DFT results

Sc₃Co₂Zn (space group P4/mmm); MACE-MPA-0 (machine-learned potential); cell volume per atom 16.5 Å³ per atom